N_O near the SiO₂/GaN heterointerface on the polar faces, interface 2 between GaN (N face, (000-1)) and amorphous SiO₂, 6.0 Å into the SiO₂, 2 Si nearest neighbours
functional: DFT (r2SCAN)
remark: one site in one model; includes a wider rearrangement of the stack; not converged with the cell's size; the same calculation in HSE06 missed its lab check
effective correlation energy U (charge +1): -1.35 eV

amorphous In-Ga-Zn oxide (In:Ga:Zn = 2:3:1), Ga atom (bonded to 5 O at 1.83 to 2.10 Å), defect-free, quenched sample 8
functional: DFT (r2SCAN)
remark: such values missed their lab check; a learned potential made the glass
quadrupole coupling C_Q of ⁷¹Ga: -25.7 MHz
field-gradient asymmetry η: 0.56

the aqueous cleavage of the Si-N bond of Si(NHSiH3)3-NH2 (a cluster model of silicon nitride) by HO2⁻ (keeping its O-O bond), 3 further explicit waters, etchant at 1 mol/L, associative path
functional: r²SCAN-D4/SMD//B3LYP-D4
remark: this method missed its lab check
Gibbs energy of the reactant complex relative to the separated reactants (25 °C): 9.5 kJ/mol
Gibbs energy of the first transition state relative to the separated reactants (Si-O forms, 25 °C): 36.0 kJ/mol
Gibbs energy of the first intermediate relative to the separated reactants (adduct, 25 °C): 18.1 kJ/mol
Gibbs energy of the second transition state relative to the separated reactants (H transfer, 25 °C): 30.5 kJ/mol
Gibbs energy of the product complex relative to the separated reactants (25 °C): -33.3 kJ/mol

bare (10-10) surface of GaN, etch step CF3I(g) → CF3 (on 1 Ga) + I (on 1 Ga), where the CF3 is held only through its F, with no bond from its C to the surface (CF3I breaking its C-I bond), simulation box with 0.99 nm² in-plane area
functional: r²SCAN+rVV10
remark: a far lower form of the product probably exists; charges from the smooth valence density
total Bader charge of the atoms that came from the gas (with the products adsorbed): -0.52 e

short-circuited metal-insulator-metal stack (metal: Mo(110), insulator: wurtzite Al₀.₆₇Sc₀.₃₃N(0001)), 8 cation planes thick, ordered alloy with zigzag chains of the rarer cation, bcc Mo strained to fit the film, abrupt single-domain model, with Al in place of all the outermost cations at its top interface
functional: PBEsol with a finer k-mesh on r²SCAN+rVV10 geometries
remark: not checked against measurements
energy difference between the polarities (polarized up minus down): 0.03 J/m²

α-aluminum oxide (#167), hafnium–chlorine defect pair (Hf_{Al}–Cl_{O}), charge +1, spin 1/2, about C1 symmetry, nucleus: O with 3 Al at 1.85 to 2.05 Å and 1 Hf at 2.18 Å, 2.18 Å from the atom with the most spin
functional: r²SCAN on HSE06 geometries
quadrupole coupling eQVzz/h of ¹⁷O: 2.18 MHz
net spin on the atom (in its Voronoi cell): 0.044 electrons

H-terminated Si(110) (one H per surface Si) after addition of 1.6 HCl per nm², recoil ejection of Cl from the surface, 1.25 nm² slab at 0 K, outermost Cl launched along the outward normal, 1 bond to substrate Si
functional: r²SCAN molecular dynamics
remark: not checked against measurements
outward kinetic energy left to the Cl2(SiH) once it has escaped (estimated after a recoil of 4.276 eV): 0.19 eV
outward kinetic energy left to the Cl2(SiH) once it has escaped (estimated after a recoil of 4.828 eV): 0.49 eV
outward kinetic energy left to the Cl2(SiH) once it has escaped (estimated after a recoil of 6.154 eV): 0.78 eV
outward kinetic energy left to the Cl2(SiH) once it has escaped (estimated after a recoil of 6.565 eV): 0.81 eV

tetragonal niobium trialuminide (#139), D0₂₂, ideal tension in [001], relaxed transverse and shear stresses
functional: RPBE
remark: past the first instability in r2SCAN
true tensile stress (at 17.5% tensile strain): 26.6 GPa
true tensile stress (at 20% tensile strain): 27.6 GPa
true tensile stress (at 22.5% tensile strain): 28.1 GPa
true tensile stress (at 25% tensile strain): 28.2 GPa
true tensile stress (at 27.5% tensile strain): 27.9 GPa
true tensile stress (at 30% tensile strain): 27.3 GPa

amorphous oxide with a metal composition of In:Ga:Zn = 2:1:2, O atom (of those within 4 Å) whose 1s level changes most at an O vacancy (charge 0)
functional: HSE06 on r²SCAN geometries
remark: such values missed their lab check; a learned potential made the glass; some sites may ionize in a larger cell; some sites include a lasting rearrangement of the glass
size of the quadrupole coupling C_Q of ¹⁷O (mean over 27 sites): 3.70 MHz
size of the quadrupole coupling C_Q of ¹⁷O (lowest of 27 sites): 0.68 MHz
size of the quadrupole coupling C_Q of ¹⁷O (highest of 27 sites): 5.69 MHz
scatter (1σ) of the size of the quadrupole coupling C_Q of ¹⁷O (over 27 sites): 1.35 MHz
size of the quadrupole coupling C_Q of ¹⁷O (mean over the 5 sites where it's bonded to 2 In, 1 Ga and 1 Zn): 2.50 MHz

LaF₃ (0001), ligand transfer F* + SiHCl(CH3)2 → H* + SiFCl(CH3)2, which hands H to a top La atom (originally bonded to 9 F), periodic surface cell, 1.33 nm² in area
functional: r²SCAN+rVV10
remark: the saddle covers only a later part of the step
H-La distance at the transition state (a bond that the reaction forms): 2.41 Å
Si-F distance at the transition state (a bond that the reaction forms): 1.63 Å
Si-H distance at the transition state (a bond that the reaction breaks): 2.32 Å
F-La distance at the transition state (a bond that the reaction breaks, shorter of two): 2.66 Å
F-La distance at the transition state (a bond that the reaction breaks, longer of two): 4.54 Å
lower bound on the transition state's imaginary frequency: 101 cm-1

aqueous oxidation of the Si-Si bond of SiF3-SiH2PH2 (a cluster model of phosphorus-doped silicon) by peracetic acid, with 3 extra water molecules treated explicitly, 1 mol L⁻¹ etchant, oxidation via a multistep mechanism
functional: r²SCAN-D4/SMD//B3LYP-D4
remark: this method missed its lab check; the change with temperature is unreliable
log10 of the Eyring rate per bond in s⁻¹ (80 °C, 1 mol/L of etchant): 7.6

β-Si3N4(0001) with 6.0 NH2 and 6.0 NH per nm², band of the Si-N stretch of NH2 bonded to Si (one mode per cell) at the reacting site after the step N-H* + SiH3(NiPr2) → N-SiH3* + HNiPr2, 1.5 nm² cell
functional: DFT-PBEsol
remark: the product may have lower forms
mean length of the stretching bonds: 1.731 Å

amorphous oxide with a metal composition of In:Ga:Zn = 1:4:1, O atom (bonded to 3 Ga; 3.48 Å from the defect) at interstitial H (charge -1; as H on metal; nearest metals Ga at 1.6 Å, Zn at 1.8 Å, Ga at 2.8 Å, Ga at 2.9 Å and Ga at 3.0 Å)
functional: HSE06 on r²SCAN geometries
remark: such values missed their lab check; a learned potential made the glass; usually not the lowest form at this charge
quadrupole coupling C_Q of ¹⁷O: 6.34 MHz

perovskite-type BaTiO₃ in which calcium replaces 2 of the barium atoms and hafnium replaces 2 of the titanium atoms in 8 formula units, solid solution modeled by a single SQS, zero applied stress, Cm space group, a ≤ b ≤ c in pseudocubic notation
functional: PBEsol on r²SCAN+rVV10 geometries
remark: not checked against measurements
mean Born effective charge of O along a: -2.98 e
mean Born effective charge of O along b: -2.98 e
mean Born effective charge of O along c: -2.72 e

hydroxylated m-HfO₂(-111) with 2.3 terminal OH, 2.3 bridging OH and 2.3 H₂O per nm², surface O atom (bonded to Hf, and to Si of the adsorbate; accepting 2 H bonds from O; 0.4 Å below the adsorbate-free surface's top heavy atom) beside reacted SiCl4 (split into Cl3Si (on Hf and O) and Cl (with no bond to the surface)), adsorbed at an areal density of 0.76/nm²
functional: r²SCAN+rVV10
remark: other products may be lower
bond length O-Hf: 2.09 Å
bond length O-Si (to the adsorbate): 1.63 Å
shortest hydrogen-bond length from H to its acceptor (accepted from O): 1.91 Å

SiH₂Cl₂* → SiHCl₂* + H* on O-precovered, Si-terminated tetragonal WSi₂(112) (14.5 O/nm²), slab area 1.24 × 10⁻¹⁴ cm² per cell
functional: harmonic transition-state theory on RPBE//rev-vdW-DF2
remark: the layer has a lower arrangement that the search missed; the barrier may be too high, as the path starts above the reactants' lowest state; the surface itself rearranges; the layer rearranges into a higher form than its reference, and a lower one may exist; may include a further rebuilding of the surface
log10 of the reaction probability per collision from the gas (300 °C, if the layer doesn't block it): -31.1

RuHF4 adsorbed on Al/Ru-terminated RuAl(110)
functional: RPBE//rev-vdW-DF2
remark: the same calculation in rev-vdW-DF2 missed its lab check
formation energy (against Ru(s), HF(g) and H2(g)): -0.02 eV

hydroxylated hexagonal La₂O₃(0001) with 10.0 × 10¹⁴ OH per cm², band of the antisymmetric La-O stretch of O bonded to three La and Mo (mixed with the bend of OH bonded to three La; skeletal bend at Mo bonded to Cl and four O; one mode per cell) at the reacting site after the step O-H* + MoO2Cl2 → O-MoO2Cl* + HCl, computational cell 1.2 nm² in area
functional: r²SCAN+rVV10
remark: one of several forms of this termination; the product may have lower forms; less sure, as it couples to atoms that were held
share of the named motion in the band: 31 %

two-layer GaSe in parallel orientation (lower layer AbbA, upper layer BccB), out-of-plane pressure of 2 GPa, stacking labeled bottom to top, anions in uppercase
functional: HSE06 on r²SCAN+rVV10 geometries
remark: not checked against measurements
mean electrostatic potential at the upper layer's atoms minus the lower's: -29.9 mV

reaction Rh(CH2CHCHCH2)(Cp)* → Rh(cyclo[CCHCHCHCH])(CH2CHCHCH2)* + H* on Rh(211) precovered with 11.2 H per nm², slab area 1.78 × 10⁻¹⁴ cm² per cell
functional: optB88-vdW//rev-vdW-DF2
remark: the same calculation in rev-vdW-DF2 missed its lab check on clean surfaces' barriers; it binds differently on the clean surface
energy of the transition state less that on the clean surface, both relative to the gas: 1.06 eV

GaAs(110) with adsorbed OH (one per top Ga) and H (one per top As), reaction O-H* + AlMe3 → O-AlMe2* + CH4 (first ligand exchange), slab model with a 1.35 nm² lateral cell
functional: r²SCAN+rVV10
H-C distance at the transition state (a bond that the reaction forms): 1.50 Å
Al-O distance at the transition state (a bond that the reaction forms): 1.84 Å
O-H distance at the transition state (a bond that the reaction breaks): 1.18 Å
Al-C distance at the transition state (a bond that the reaction breaks): 2.16 Å
lower bound on the transition state's imaginary frequency: 1123 cm-1

alpha-quartz silica (#154), zirconium–arsenic defect pair (Zr_{Si}–As_{Si}), charge 0, spin 1/2, about C1 symmetry, nucleus: O with 2 Si at 1.62 to 1.63 Å, 4.22 Å from the atom with the most spin
functional: hybrid DFT (HSE06)
remark: this charge is never the stable one
principal ¹⁷O hyperfine value (smallest in size): -1.06 MHz
principal ¹⁷O hyperfine value (middle in size): -1.10 MHz
principal ¹⁷O hyperfine value (largest in size): -9.17 MHz
core-polarization part of the isotropic ¹⁷O hyperfine coupling: 2.08 MHz

a-LaAlO₃, one Kr atom, at one cell's bottleneck, in a ring of 5 Al and 5 O atoms, centred 1.62 Å from the nearest atom of the undisturbed glass, closest contact Kr to O 2.56 Å
functional: r²SCAN on r²SCAN+rVV10 geometries
remark: not checked against measurements; a learned potential made the glass; bonds of the glass change; a lower path may be missing; the energy may include a settling of the glass
barrier to diffusion (highest point of the easiest path through the glass, relative to the lowest site): 3.60 eV

interstitial O near the interface of amorphous Al2O3 on amorphous InGaZnO4, 5.0 Å into the amorphous Al2O3 from interface 2, bonded to 1 O at charge +2, bonded to 3 Al at charge -2, Fermi level at the VBM of amorphous InGaZnO4, against O2 molecules
functional: hybrid DFT (HSE06)
remark: one site in one model; not converged with the cell's size; its depth differs with its charge; not checked against measurements
formation energy (charge +2): -1.07 eV
formation energy (charge -1): 3.18 eV

amorphous In2O3, O atom (bonded to 4 In at 2.10 to 2.37 Å), defect-free, quenched sample 5
functional: HSE06 on r²SCAN geometries
remark: such values missed their lab check; a learned potential made the glass
quadrupole coupling C_Q of ¹⁷O: 2.03 MHz

amorphous In-Zn oxide (In:Zn = 2:1), O atom (bonded to 2 In and 2 Zn; 2.95 Å from the defect) at interstitial H (charge -1; as H on metal; nearest metals Zn at 1.7 Å, In at 1.9 Å, In at 2.7 Å, In at 3.1 Å and In at 3.2 Å)
functional: HSE06 on r²SCAN geometries
remark: such values missed their lab check; a learned potential made the glass; usually not the lowest form at this charge
quadrupole coupling C_Q of ¹⁷O: 3.32 MHz

molybdenum interstitial in amorphous GeS₂, energetically preferred site of each cell, arithmetic mean over cells
functional: HSE06 on r²SCAN geometries
remark: not checked against measurements; a learned potential made the glass; the guest binds to a flaw of the glass in some cells; this method may prefer other sites; inside a band
transition level above valence band (+4/+3): -0.93 eV

SnF₄ (001), reaction Sn(C2H5)3* + F* → Sn vacancy + SnF(C2H5)3(g) at a top Sn atom (originally bonded to 6 F), periodic surface cell, 1.65 nm² in area
functional: r²SCAN+rVV10
remark: not checked against measurements; a state may be metastable
desorption energy of the etch product: 2.71 eV

Pmc21 MgZnO₂ doped with 1.3×10^21 cm^-3 Hf on Mg sites (6.25% substitution), chemically ordered alloy, periodic neutral impurities, r2SCAN lattice of the undoped host
functional: DFT (r2SCAN)
remark: the same calculation in HSE06 missed its lab check
change from spin-orbit coupling in the optical effective mass (undoped host with as many electrons in rigid bands): 0.0 %

amorphous indium gallium oxide with an atomic In:Ga ratio of 1:5, Ga atom (bonded to 5 O; 3.56 Å from the defect) at interstitial H (charge -1; as H on metal; nearest metals Ga at 1.5 Å, Ga at 2.7 Å, Ga at 2.9 Å, In at 3.2 Å and Ga at 3.3 Å)
functional: DFT (r2SCAN)
remark: such values missed their lab check; a learned potential made the glass; usually not the lowest form at this charge; includes a lasting rearrangement of the glass
quadrupole coupling C_Q of ⁷¹Ga: -17.3 MHz
field-gradient asymmetry η: 0.86

4H-SiC (P63mc), Sc on Si's site next to interstitial F, 4H polytype, charge 0, C1 symmetry, atom: the defect's F, with 1 C and 1 Sc as neighbours
functional: DFT (r2SCAN)
single-atom (Einstein) wavenumber (stiffest axis, with all other atoms held): 847 cm-1
single-atom (Einstein) wavenumber (middle axis, with all other atoms held): 166 cm-1
single-atom (Einstein) wavenumber (softest axis, with all other atoms held): 131 cm-1

the aqueous oxidation of the Al-As bond of Al(OH)2(H2O)-AsH2 (a cluster model of AlAs) by Br2, 3 further explicit waters, etchant at 1 mol/L, an alternative to the lowest path found, multistep oxidation
functional: ωB97M-V/SMD//B3LYP-D4
remark: this method missed its lab check; rough, as a constrained structure stands in for a saddle; the metal has fewer neighbors than in many solids, so may react far more easily than its film; the metal may hold too few waters; ωB97M-V's barriers on metals are below measured ones
Gibbs energy barrier at 25 °C (largest rise from the reactants or any minimum reached first): 4.7 kJ/mol